Calculated properties

Q: What does r2SCAN meta-GGA give for Sc2CrNpO8 (scandium chromium neptunium oxide) (Cmmm)?
A: The electron density-of-states effective mass is 10 m_0, the CB effective density of states at 300 K is 8.1e+20 cm⁻³, the energy offset of the next same-spin conduction band is 0.73 eV, the effective hole mass is 14 m_0, the m*_DOS,h is 10 m_0 and the effective density of states in the valence band at 300 K is 8.4e+20 cm⁻³.